Computed values

HSE06 hybrid DFT run on SrInAlS4 (P4/nbm) finished: D_calc = 3.316 g cm⁻³, average nearest-neighbour interatomic distance = 2.422 Å, cell parameter a = 7.529 Å, c lattice constant = 6.320 Å, average distance from the In site to its 4 nearest neighbors = 2.477 Å
HSE06 hybrid DFT run on MgNb₂O₆ (P-31m) finished: D_calc = 4.876 g cm⁻³, average nearest-neighbour interatomic distance = 1.998 Å, cell parameter a = 5.166 Å, c lattice constant = 4.511 Å, average distance from the Nb site to its 6 nearest neighbors = 1.975 Å; vs experiment: MgNb2O6 (magnocolumbite, Pbcn): density 4.99 g/cm³
r2SCAN meta-GGA run on CdSnSTe (I-4m2) finished: D_calc = 6.162 g cm⁻³, average nearest-neighbour interatomic distance = 2.810 Å, cell parameter a = 5.981 Å, c lattice constant = 11.78 Å, average distance from the Cd site to its 6 nearest neighbors = 2.979 Å
HSE06 hybrid DFT run on ZnSiO₃ (R-3c) finished: D_calc = 5.629 g cm⁻³, average nearest-neighbour interatomic distance = 1.829 Å, cell parameter a = 4.851 Å, c lattice constant = 12.29 Å, average distance from the Si site to its 6 nearest neighbors = 1.798 Å; vs experiment: ZnSiO3 (ilmenite, R-3): density 5.253 g/cm³ (X-ray density, powder X-ray diffraction)
HSE06 hybrid DFT run on Cs₄Cu₂PBi (Amm2) finished: D_calc = 4.875 g cm⁻³, average nearest-neighbour interatomic distance = 2.987 Å, cell parameter a = 6.762 Å, b = 11.59 Å, c lattice constant = 7.813 Å, mean first-shell distance at the Cu site = 2.215 Å
r2SCAN meta-GGA run on BeHgCuTe3 (Imm2) finished: D_calc = 6.687 g cm⁻³, average nearest-neighbour interatomic distance = 2.551 Å, cell parameter a = 4.126 Å, b = 4.176 Å, c lattice constant = 18.91 Å
DFT (PBEsol) run on Co₅In₂Ni (R3m) finished: D_calc = 9.241 g cm⁻³, average nearest-neighbour interatomic distance = 2.487 Å, cell parameter a = 2.735 Å, c lattice constant = 48.51 Å, average distance from the In site to its 12 nearest neighbors = 2.726 Å
r2SCAN meta-GGA run on HgSnBi₂ (I-42d) finished: D_calc = 7.935 g cm⁻³, average nearest-neighbour interatomic distance = 2.919 Å, cell parameter a = 6.789 Å, c lattice constant = 13.39 Å, average distance from the Hg site to its 4 nearest neighbors = 2.911 Å